Compound & Space group & Case & Theory & Remark & Result \\
\hline
Rh2Si & No. 62 & (100) facet, Co2Si-type structure, axes b < a < c, 16.4 Å slab, relaxed in the 1×1 cell, cut between atomic planes 0.72 Å apart, with Rh outermost on both sides, on one of the slab's two faces, for the Rh atom 1.67 Å below the outermost atom & DFT-r2SCAN & - & z − z_bulk (z along the outward surface normal) 0.01 Å; lateral atomic relaxation from the bulk-truncated position 0.03 Å; net Bader charge -0.48 e; minimum Rh-Si distance 2.41 Å \\
nickel (Ni) & No. 225 & step along [010] on the (100) surface, stepped (701) face without reconstruction, monolayer steps, 12.1 Å terrace width, 11-coordinate Ni atom counting bonds up to 2.94 Å & DFT-PBEsol & - & displacement u⊥ from the bulk lattice site (normal to the vicinal plane, positive outwards) 0.04 Å; average bond length change relative to bulk -0.5 %; εd − EF (occupied states only) -2.04 eV; local magnetic moment 0.65 μ_B \\
barium zirconate (BaZrO3) & No. 221 & (100) facet, cubic perovskite structure, 16.8 Å slab, relaxed in the 1×1 cell, cut between atomic planes 2.10 Å apart, with Zr and O outermost on one side and Ba and O on the other, on the side cut with Ba and O outermost, for the outermost O atom & DFT-r2SCAN & may depend on the slab's thickness & z − z_bulk (z along the outward surface normal) -0.02 Å; lateral atomic relaxation from the bulk-truncated position 0.00 Å; net Bader charge -1.43 e; minimum O-Zr distance 2.04 Å \\
IGZO (InGaZnO4) & No. 160 & (0001) facet, cation-ordered R3m structure, 17.2 Å slab, relaxed in the 1×1 cell, cut between atomic planes 1.96 Å apart, with O outermost on one side and Ga and O on the other, on the side cut with O outermost, for the O atom 2.36 Å below the outermost atom & DFT-r2SCAN & a lower structure may be missing; may depend on the slab's thickness & z − z_bulk (z along the outward surface normal) -0.04 Å; lateral atomic relaxation from the bulk-truncated position 0.00 Å; net Bader charge -1.27 e; minimum O-Zn distance 2.045 Å; local magnetic moment 0.03 μ_B \\
CuZn & No. 221 & (111) facet, 16.9 Å slab cleaved between layers 0.84 Å apart to expose Zn and Cu on opposite faces, positions optimized in the 1×1 cell, zinc lying 1.30 Å below the highest atom of the zinc face & DFT-r2SCAN & may depend on the slab's thickness & z − z_bulk (z along the outward surface normal) 0.19 Å; lateral atomic relaxation from the bulk-truncated position 0.00 Å; net Bader charge 0.16 e; minimum Zn-Cu distance 2.459 Å \\
AuCu3 & No. 221 & (111) facet, L12 structure, 17.2 Å slab, relaxed in the 1×1 cell, cut between atomic planes 2.16 Å apart, with Cu and Au outermost on both sides, for the outermost Au atom & DFT-r2SCAN & - & z − z_bulk (z along the outward surface normal) 0.05 Å; lateral atomic relaxation from the bulk-truncated position 0.00 Å; net Bader charge -0.53 e; minimum Au-Cu distance 2.642 Å \\
ScN & Fm-3m & (110) surface, 15.9 Å slab, relaxed in the 1×1 cell, cut between atomic planes 1.59 Å apart, with Sc and N outermost on both sides, for the N atom 1.38 Å below the outermost atom & DFT-r2SCAN & - & z − z_bulk (z along the outward surface normal) 0.11 Å; lateral atomic relaxation from the bulk-truncated position 0.00 Å; net Bader charge -1.84 e; minimum N-Sc distance 2.1 Å \\
tantalum nitride (TaN) & No. 189 & (10-11) facet, ε-phase structure, 17.1 Å slab, relaxed in the 1×1 cell, cut between atomic planes 0.53 Å apart, with N outermost on both sides, for the N atom 0.83 Å below the outermost atom & DFT-r2SCAN & r2SCAN probably overstates the clean faces' magnetism & z − z_bulk (z along the outward surface normal) 0.02 Å; lateral atomic relaxation from the bulk-truncated position 0.06 Å; net Bader charge -1.65 e; minimum N-Ta distance 2.012 Å \\
boron phosphide (BP) & No. 216 & (110) facet, slab thickness 19.2 Å, 1×1 surface unit cell, geometry optimized, interplanar distance at the cut 1.60 Å, mixed B/P termination on both faces, uppermost P atom & DFT-r2SCAN & - & z − z_bulk (z along the outward surface normal) 0.14 Å; lateral atomic relaxation from the bulk-truncated position 0.06 Å; net Bader charge -0.31 e; minimum P-B distance 1.919 Å \\
platinum (Pt) & No. 225 & kink in the A step (close-packed, with a square microfacet) on the (111) surface, unreconstructed, from vicinal (659), kink spacing 9.7 Å, terrace width 9.1 Å, averaged over Pt atoms with coordination number 10 (cutoff 3.32 Å) & DFT-PBEsol & - & displacement u⊥ from the bulk lattice site (normal to the vicinal plane, positive outwards) 0.17 Å; average bond length change relative to bulk 0.7 %; εd − EF (occupied states only) -2.84 eV \\
titanium carbide (TiC) & No. 225 & (210) facet, slab thickness 15.5 Å, 1×1 surface unit cell, geometry optimized, interplanar distance at the cut 0.97 Å, mixed Ti/C termination on both faces, uppermost C atom & DFT-r2SCAN & may depend on the slab's thickness & z − z_bulk (z along the outward surface normal) -0.04 Å; lateral atomic relaxation from the bulk-truncated position 0.14 Å; net Bader charge -1.63 e; minimum C-Ti distance 2.013 Å \\
tungsten (W) & No. 229 & step along [01-1] (that of faces tilted towards (111)) on the (211) surface, stepped (322) face without reconstruction, monolayer steps, 9.1 Å terrace width, mean of the 12-coordinate W atoms counting bonds up to 3.28 Å & DFT-PBEsol & - & displacement u⊥ from the bulk lattice site (normal to the vicinal plane, positive outwards) 0.01 Å; average bond length change relative to bulk -1.1 %; εd − EF (occupied states only) -2.75 eV \\